ilmenite sodium antimonate [#148], neutral missing sodium atom, cell size N_atoms = 40
functional: GGA-PBEsol
net spin magnetisation per cell: 0.999 Bohr magnetons
max. atomic spin moment m_s: 0.085 Bohr magnetons

Ge3Si3N8 [Cc], Sb substituting for Ge (site 2 of 3), 1 in 6
functional: BLYP
net spin magnetisation per cell: 0.999 Bohr magnetons
max. atomic spin moment m_s: 0.176 Bohr magnetons

W₂MoS₅Se, phosphorus-for-sulfur substitution (site 4 of 5) in a sheet, 1-in-15 replacement
functional: GGA-PBE
remark: doubtful: the moment doesn't fit the electron count, so bands are partly filled on this k-mesh
net spin magnetisation per cell: 0.869 Bohr magnetons
max. atomic spin moment m_s: 0.097 Bohr magnetons

RbPb₂PBr₂ [#187], selenium-for-bromine substitution, 25% Se doping
functional: rSCAN
remark: doubtful
net spin magnetisation per cell: 0.184 Bohr magnetons
max. atomic spin moment m_s: 0.037 Bohr magnetons

Sc₂InAlO₆ [#146], neutral missing scandium atom (site 2 of 2), cell size N_atoms = 40
functional: GGA-PBE
net spin magnetisation per cell: 2.998 Bohr magnetons
max. atomic spin moment m_s: 0.456 Bohr magnetons

kyanite (Al2SiO5) [P-1], neutral Si vacancy (site 1 of 2), 32-atom cell
functional: r2SCAN+rVV10
net spin magnetisation per cell: 4 Bohr magnetons
max. atomic spin moment m_s: 0.744 Bohr magnetons

Ge₂Si₃C₅ [#156], neutral missing carbon atom (site 2 of 5), cell size N_atoms = 40
functional: GGA-PBE
remark: doubtful: the moment doesn't fit the electron count, so bands are partly filled on this k-mesh
net spin magnetisation per cell: 0.875 Bohr magnetons
max. atomic spin moment m_s: 0.131 Bohr magnetons

WVO₄ [#187], arsenic-for-oxygen substitution (next to 3 W), 1-in-16 replacement
functional: HSEsol
net spin magnetisation per cell: 3.874 Bohr magnetons
max. atomic spin moment m_s: 0.895 Bohr magnetons